Simulation summary

Co solute at the Σ9 (221)[1$\bar{1}$0] STGB in fcc Cu, replacing Cu, 1.3 solute atoms per nm² by LDA + Landauer transport (remark: the same calculation in r2SCAN missed its lab check on pure metals' clean boundaries; the solute hardly binds there; the solute's site lies off the boundary plane; what a magnetic solute adds depends strongly on the functional; may not be converged) -> spin-up specific resistance 0.520 fΩ m², spin-down areal resistance 0.922 fΩ m²
third transition state in the aqueous cleavage of the Ge-O bond of Ge(OH)3-OGeH3 (a cluster model of GeO2) by HF with H3O⁺, 3 further explicit waters, etchant at 1 mol/L, its parts already together, associative path; at this point: Ge-O breaks by B3LYP-D4/C-PCM -> length of the Ge–O bond to the leaving group 2.928 Å, magnitude of the imaginary vibrational frequency 45 cm^-1